monoclinic CaF6Mg2 [C2/m] by r2SCAN meta-GGA → particle elongation (Gibbs–Wulff construction) 1.282, Wulff shape flatness 1.02, percentage of total facet area from the dominant form in the equilibrium morphology 41 %, mean surface energy of the equilibrium morphology 0.64 J m-2, 5 nm particle formation energy -3.862 eV/atom, sphericity of the Wulff shape 0.90